Calculated properties

Calculations on Al(001) on TiSi2(001) (C54 structure) with r²SCAN+rVV10 yield an interfacial work of separation of 2.54 J m-2, an adhesion work (no more than twice the surface energy of the metal) of 2.39 J m-2, an equilibrium contact angle of 0 degrees and a film–substrate separation of 2.12 Å.